First-principles data

When SrMnCl4 in I4_1/a (double counting: following, kelvin: 600) is calculated with PBEsol+DMFT at 600 K, paramagnetic, the largest persistent on-site moment along one axis in the paramagnetic DMFT solution is 4.9 Bohr magnetons.

We ran PBEsol+DMFT at 600 K, paramagnetic on La2MgCoO6 in R-3 (double counting: following, kelvin: 600) and found that its largest persistent on-site moment along one axis in the paramagnetic DMFT solution is 1.0 Bohr magnetons and its maximum root-mean-square z component of the instantaneous local moment in DMFT is 1.54 Bohr magnetons.

We ran PBEsol+DMFT at 600 K with a fixed double counting, paramagnetic on α-NiS in P6_3/mmc (double counting: fixed, kelvin: 600) and found that its largest persistent on-site moment along one axis in the paramagnetic DMFT solution is 0.2 Bohr magnetons and its maximum root-mean-square z component of the instantaneous local moment in DMFT is 1.11 Bohr magnetons.

When CsFeSe2 in C2/m (double counting: fixed, kelvin: 600) is calculated with PBEsol+DMFT at 600 K with a fixed double counting, paramagnetic, the largest persistent on-site moment along one axis in the paramagnetic DMFT solution is 2.5 Bohr magnetons and the maximum root-mean-square z component of the instantaneous local moment in DMFT is 2.79 Bohr magnetons.

We ran PBEsol+DMFT at 600 K with a fixed double counting, paramagnetic on CsRbFe2Te4 in Cm (double counting: fixed, kelvin: 600) and found that its largest persistent on-site moment along one axis in the paramagnetic DMFT solution is 2.5 Bohr magnetons and its maximum root-mean-square z component of the instantaneous local moment in DMFT is 2.75 Bohr magnetons.

When MnTiBr5 in P-1 is calculated with PBEsol+DMFT at 600 K, paramagnetic, the largest persistent on-site moment along one axis in the paramagnetic DMFT solution is 4.8 Bohr magnetons and the DMFT band gap in the paramagnetic phase is 0.5 eV.

When LiMnVI6 in P312 (double counting: following, kelvin: 600) is calculated with PBEsol+DMFT at 600 K, paramagnetic, the largest persistent on-site moment along one axis in the paramagnetic DMFT solution is 4.8 Bohr magnetons and the maximum root-mean-square z component of the instantaneous local moment in DMFT is 4.84 Bohr magnetons.

When SrCrCl4 in I4/mcm (double counting: following, kelvin: 600) is calculated with PBEsol+DMFT at 600 K, paramagnetic, the largest persistent on-site moment along one axis in the paramagnetic DMFT solution is 4.0 Bohr magnetons and the maximum root-mean-square z component of the instantaneous local moment in DMFT is 4.03 Bohr magnetons.

When Mg3Cr2O6 in C2/m (double counting: following, kelvin: 600) is calculated with PBEsol+DMFT at 600 K, paramagnetic, the largest persistent on-site moment along one axis in the paramagnetic DMFT solution is 2.9 Bohr magnetons and the maximum root-mean-square z component of the instantaneous local moment in DMFT is 3.06 Bohr magnetons.

When Ni7O8 in Fm-3m (u: 7.0, double counting: fixed, kelvin: 1200) is calculated with PBEsol+DMFT at 1200 K with U = 7 eV, no U on the anions and a fixed double counting, paramagnetic, the largest persistent on-site moment along one axis in the paramagnetic DMFT solution is 1.5 Bohr magnetons and the maximum root-mean-square z component of the instantaneous local moment in DMFT is 1.63 Bohr magnetons.

When Ca2Cu3O5 in Cmmm (double counting: following, kelvin: 600) is calculated with PBEsol+DMFT at 600 K, paramagnetic, the largest persistent on-site moment along one axis in the paramagnetic DMFT solution is 0.4 Bohr magnetons and the maximum root-mean-square z component of the instantaneous local moment in DMFT is 0.91 Bohr magnetons.

We ran PBEsol+DMFT at 600 K, paramagnetic on Li2Cu2TeO6 in C2/m (double counting: following, kelvin: 600) and found that its largest persistent on-site moment along one axis in the paramagnetic DMFT solution is 0.9 Bohr magnetons and its maximum root-mean-square z component of the instantaneous local moment in DMFT is 0.95 Bohr magnetons.

When K2Mn3F12 in R-3m (double counting: following, kelvin: 600) is calculated with PBEsol+DMFT at 600 K, paramagnetic, the largest persistent on-site moment along one axis in the paramagnetic DMFT solution is 4.9 Bohr magnetons and the maximum root-mean-square z component of the instantaneous local moment in DMFT is 4.87 Bohr magnetons.

We ran PBEsol+DMFT at 600 K with U = 10.3 eV, paramagnetic on T-La2CuO4 in I4/mmm (u: 10.3, double counting: following, kelvin: 600) and found that its largest persistent on-site moment along one axis in the paramagnetic DMFT solution is 0.8 Bohr magnetons and its maximum root-mean-square z component of the instantaneous local moment in DMFT is 0.92 Bohr magnetons.

We ran PBEsol+DMFT at 600 K, paramagnetic on Li2Mn3F12 in P312 (double counting: following, kelvin: 600) and found that its largest persistent on-site moment along one axis in the paramagnetic DMFT solution is 4.9 Bohr magnetons and its maximum root-mean-square z component of the instantaneous local moment in DMFT is 4.88 Bohr magnetons.

When Ca3Cu2O4Cl2 in I4/mmm (double counting: following, kelvin: 600) is calculated with PBEsol+DMFT at 600 K, paramagnetic, the largest persistent on-site moment along one axis in the paramagnetic DMFT solution is 0.8 Bohr magnetons and the maximum root-mean-square z component of the instantaneous local moment in DMFT is 0.91 Bohr magnetons.

We ran PBEsol+DMFT at 600 K with a fixed double counting, paramagnetic on CoV2O4 in I41/amd (double counting: fixed, kelvin: 600) and found that its largest persistent on-site moment along one axis in the paramagnetic DMFT solution is 2.8 Bohr magnetons and its maximum root-mean-square z component of the instantaneous local moment in DMFT is 2.81 Bohr magnetons.

We ran PBEsol+DMFT at 600 K with a fixed double counting, paramagnetic on CsMgFeTe3 in Cmcm (double counting: fixed, kelvin: 600) and found that its largest persistent on-site moment along one axis in the paramagnetic DMFT solution is 3.0 Bohr magnetons and its maximum root-mean-square z component of the instantaneous local moment in DMFT is 3.15 Bohr magnetons.

When Sr4Fe3ZrO12 in R-3 (double counting: following, kelvin: 600) is calculated with PBEsol+DMFT at 600 K, paramagnetic, the largest persistent on-site moment along one axis in the paramagnetic DMFT solution is 3.8 Bohr magnetons and the maximum root-mean-square z component of the instantaneous local moment in DMFT is 3.93 Bohr magnetons.

When Cu2O(SeO3) in C2/m (double counting: following, kelvin: 600) is calculated with PBEsol+DMFT at 600 K, paramagnetic, the largest persistent on-site moment along one axis in the paramagnetic DMFT solution is 0.9 Bohr magnetons and the maximum root-mean-square z component of the instantaneous local moment in DMFT is 0.95 Bohr magnetons.

When Co2SiO4 in Fd-3m (double counting: fixed, kelvin: 600) is calculated with PBEsol+DMFT at 600 K with a fixed double counting, paramagnetic, the largest persistent on-site moment along one axis in the paramagnetic DMFT solution is 2.8 Bohr magnetons and the maximum root-mean-square z component of the instantaneous local moment in DMFT is 2.84 Bohr magnetons.

When LiCoBO3 in P-1 (kelvin: 600) is calculated with PBEsol+DMFT at 600 K, paramagnetic, the largest persistent on-site moment along one axis in the paramagnetic DMFT solution is 2.9 Bohr magnetons and the maximum root-mean-square z component of the instantaneous local moment in DMFT is 2.90 Bohr magnetons.

When BeCrCl4 in P4_2/mcm (u: 5.7, double counting: following, kelvin: 600) is calculated with PBEsol+DMFT at 600 K with U = 5.7 eV, paramagnetic, the largest persistent on-site moment along one axis in the paramagnetic DMFT solution is 4.0 Bohr magnetons and the maximum root-mean-square z component of the instantaneous local moment in DMFT is 4.03 Bohr magnetons.

When FeVO3 in R-3 (double counting: following, kelvin: 600) is calculated with PBEsol+DMFT at 600 K, paramagnetic, the largest persistent on-site moment along one axis in the paramagnetic DMFT solution is 4.7 Bohr magnetons.

When Rb2CrCl4 in Cmce (double counting: following, kelvin: 600) is calculated with PBEsol+DMFT at 600 K, paramagnetic, the largest persistent on-site moment along one axis in the paramagnetic DMFT solution is 3.9 Bohr magnetons and the maximum root-mean-square z component of the instantaneous local moment in DMFT is 3.99 Bohr magnetons.

We ran PBEsol+DMFT at 600 K, paramagnetic on Fe3O4 in I4_1/amd (double counting: following, kelvin: 600) and found that its largest persistent on-site moment along one axis in the paramagnetic DMFT solution is 4.8 Bohr magnetons and its maximum root-mean-square z component of the instantaneous local moment in DMFT is 4.77 Bohr magnetons.

We ran PBEsol+DMFT at 600 K with a fixed double counting, paramagnetic on Cu2(OH)Cl3 in P-1 (double counting: fixed, kelvin: 600) and found that its largest persistent on-site moment along one axis in the paramagnetic DMFT solution is 0.7 Bohr magnetons and its maximum root-mean-square z component of the instantaneous local moment in DMFT is 0.82 Bohr magnetons.

When Na3Ni2AlO6 in C2/m (double counting: following, kelvin: 600) is calculated with PBEsol+DMFT at 600 K, paramagnetic, the largest persistent on-site moment along one axis in the paramagnetic DMFT solution is 1.0 Bohr magnetons and the maximum root-mean-square z component of the instantaneous local moment in DMFT is 1.35 Bohr magnetons.

We ran PBEsol+DMFT at 600 K, paramagnetic on Ba2CoMnO6 in C2/m (double counting: following, kelvin: 600) and found that its largest persistent on-site moment along one axis in the paramagnetic DMFT solution is 2.9 Bohr magnetons and its maximum root-mean-square z component of the instantaneous local moment in DMFT is 3.09 Bohr magnetons.

When Fe2O(PO4) in C2/c (double counting: following, kelvin: 600) is calculated with PBEsol+DMFT at 600 K, paramagnetic, the largest persistent on-site moment along one axis in the paramagnetic DMFT solution is 4.8 Bohr magnetons and the maximum root-mean-square z component of the instantaneous local moment in DMFT is 4.79 Bohr magnetons.

When Na2CoTeO6 in R3 (double counting: fixed, kelvin: 600) is calculated with PBEsol+DMFT at 600 K with a fixed double counting, paramagnetic, the largest persistent on-site moment along one axis in the paramagnetic DMFT solution is 1.0 Bohr magnetons and the maximum root-mean-square z component of the instantaneous local moment in DMFT is 1.55 Bohr magnetons.